DFT results

Pt<sub>2</sub>CuAl (space group P4/mmm), Sn at the Al position, substituted fraction x = 1/8 / DFT-PBEsol / ΔE<sub>sub</sub>: 1.55 eV
Sr2Cu3Ga4Ge (space group P-4m2), Al substituting for Ge, 1 in 4 / BEEF-vdW (remark: doubtful: it includes the strain energy of another functional's geometry) / ΔE<sub>sub</sub>: -0.16 eV
In<sub>2</sub>GaSb<sub>3</sub> (space group P3m1), B at the Ga position (site 1 of 2), substituted fraction x = 1/8 / DFT-HSE06 (remark: doubtful: it includes the strain energy of another functional's geometry) / ΔE<sub>sub</sub>: 2.65 eV
La<sub>2</sub>Au<sub>4</sub>GaSi<sub>3</sub> (space group P-4m2), Ge at the Si position (4-fold site), substituted fraction x = 1/12 / MS-PBEl (remark: doubtful: it includes the strain energy of another functional's geometry) / ΔE<sub>sub</sub>: -0.24 eV
Sc<sub>5</sub>Al<sub>3</sub>N<sub>8</sub> (space group P2/m), O at the N position (site 2 of 4), substituted fraction x = 1/16 / r2SCAN+D3(BJ)-ATM / ΔE<sub>sub</sub>: -2.69 eV
CaPb4S5 (space group I4/m), Sb substituting for Pb, 1 in 12 / PET-MAD-S 1.6+D3(BJ) (machine-learned potential) / ΔE<sub>sub</sub>: 1.71 eV
V<sub>5</sub>Se<sub>4</sub> (space group I4/m), Sb at the vanadium position (12-fold site), substituted fraction x = 1/15 / DFT-HSE06 / ΔE<sub>sub</sub>: 3.37 eV
Cu<sub>3</sub>AsS<sub>4</sub> (space group P-43m), Pb at the Cu position, substituted fraction x = 1/12 / DFT-PBEsol / ΔE<sub>sub</sub>: 1.05 eV
TaWV<sub>2</sub>S<sub>8</sub> (space group Pmm2), Sb at the vanadium position (site 1 of 2), substituted fraction x = 1/4 / DFT (LDA) (remark: doubtful: it includes the strain energy of another functional's geometry) / ΔE<sub>sub</sub>: 4.66 eV
HfWSi2C4 (space group P3m1), Ge substituting for C (next to 4 Si), 1 in 16 / WC (remark: doubtful: it includes the strain energy of another functional's geometry) / ΔE<sub>sub</sub>: 2.24 eV
MgCd7O8 (space group P3m1), Au substituting for Cd (site 2 of 3), 1 in 21 / SevenNet-0 (machine-learned potential) / ΔE<sub>sub</sub>: 2.64 eV
Zr<sub>6</sub>CI<sub>12</sub> (space group R-3), Cl at the I position (3-fold site), substituted fraction x = 1/24 / r2SCAN+SOC (remark: doubtful: it includes the strain energy of another functional's geometry) / ΔE<sub>sub</sub>: -0.98 eV
silica (SiO<sub>2</sub>) (space group I-42d), Cd at the Si position, substituted fraction x = 1/16 / rMS-RPBEl (remark: doubtful: it includes the strain energy of another functional's geometry) / ΔE<sub>sub</sub>: 10.54 eV
CoNi<sub>3</sub>GeSi<sub>3</sub> (space group R3), Sn at the Ge position, substituted fraction x = 1/4 / DFT-r2SCAN / ΔE<sub>sub</sub>: 1.03 eV
zinc-blende ZnS (space group F-43m), W at the Zn position, substituted fraction x = 1/16 / PET-OMat-S (machine-learned potential) / ΔE<sub>sub</sub>: 4.37 eV
TaCo<sub>4</sub>Al<sub>3</sub> (space group I4/mmm), Zn at the Al position (site 2 of 2), substituted fraction x = 1/12 / DFT-r2SCAN (remark: doubtful) / ΔE<sub>sub</sub>: 1.35 eV
Mg<sub>7</sub>In (space group C2/m), Ag at the In position, substituted fraction x = 1/4 / PET-OMat-S (machine-learned potential) / ΔE<sub>sub</sub>: 0.00 eV
Ru<sub>2</sub>PtNiAl<sub>4</sub> (space group P4/mmm), Co at the Ni position, substituted fraction x = 1/4 / PET-OMat-S (machine-learned potential) / ΔE<sub>sub</sub>: 0.33 eV
LaCr<sub>4</sub>Al<sub>8</sub> (space group C2/m), Pb at the Al position (14-fold site), substituted fraction x = 1/16 / PET-OMat-S (machine-learned potential) / ΔE<sub>sub</sub>: 1.31 eV
tricobalt nitride (Co<sub>3</sub>N) (space group P6<sub>3</sub>22), B at the N position, substituted fraction x = 1/6 / MACE-MPA-0 (machine-learned potential) / ΔE<sub>sub</sub>: -0.23 eV
ilmenite-type lithium niobate, In at the Nb position, substituted fraction x = 1/8 / DFT-HSE06 / ΔE<sub>sub</sub>: 9.91 eV
Y3Pd8Au (space group Cm), Ag substituting for Pd (site 4 of 4), 1 in 24 / r2SCAN+D3(BJ)+SOC (remark: doubtful: it includes the strain energy of another functional's geometry) / ΔE<sub>sub</sub>: 0.62 eV
Ag<sub>7</sub>Al<sub>3</sub> (space group P-1), Sn at the Al position (next to 12 Ag), substituted fraction x = 1/9 / PET-OMAD-S (machine-learned potential) / ΔE<sub>sub</sub>: 0.34 eV
Ta<sub>3</sub>GaC (space group Cmcm), Mo at the Ta position (15-fold site), substituted fraction x = 1/18 / SevenNet-0 (machine-learned potential) / ΔE<sub>sub</sub>: 0.41 eV
wurtzite-derived beryllium silicon nitride, Ag at the Si position, substituted fraction x = 1/8 / DFT-HSE06 / ΔE<sub>sub</sub>: 10.71 eV
HfZr3C4 (space group R-3m), N substituting for C (next to 6 Zr), 1 in 16 / DFT-HSE06 / ΔE<sub>sub</sub>: -2.29 eV
Heusler Co2MnGa (space group Fm-3m), Mg substituting for Mn, 1 in 8 / SevenNet-l3i5 (machine-learned potential) / ΔE<sub>sub</sub>: 0.71 eV
NbMo3S2Se6 (space group P-6m2), I substituting for Se (site 3 of 3), 1 in 18 / r2SCAN+D3(BJ) / ΔE<sub>sub</sub>: 1.60 eV
Ti<sub>2</sub>Ir<sub>3</sub>Rh<sub>3</sub> (space group P-6m2), Mn at the Ti position (site 2 of 2), substituted fraction x = 1/6 / DFT-r2SCAN / ΔE<sub>sub</sub>: 1.89 eV
dinickel germanide (Ni<sub>2</sub>Ge) (space group P6<sub>3</sub>/mmc), Pd at the Ni position (11-fold site), substituted fraction x = 1/24 / SevenNet-l3i5 (machine-learned potential) / ΔE<sub>sub</sub>: 0.17 eV
Ca<sub>3</sub>Pd<sub>9</sub>B<sub>2</sub>Ge (space group P-3), La at the Ca position (12-fold site), substituted fraction x = 1/9 / SOGGA (remark: doubtful: it includes the strain energy of another functional's geometry) / ΔE<sub>sub</sub>: -0.43 eV
layered hexagonal MgMoN<sub>2</sub>, Sn at the Mg position, substituted fraction x = 1/8 / DFT-HSE06 (remark: doubtful: it includes the strain energy of another functional's geometry) / ΔE<sub>sub</sub>: 6.43 eV